DFT results

BaTiPN [P4/nmm] / r2SCAN / mean atomic volume: 20.3 Å³ per atom
Au5Ag6Zn [Immm] / PET-OMat-S (machine-learned potential) / mean atomic volume: 17.6 Å³ per atom
Ta2ReS5Se [Cm] / rVV10 / mean atomic volume: 19.7 Å³ per atom
Ba4AgAuO4F2 [C2/m] / SevenNet-0+D3(BJ) (machine-learned potential) / mean atomic volume: 23.2 Å³ per atom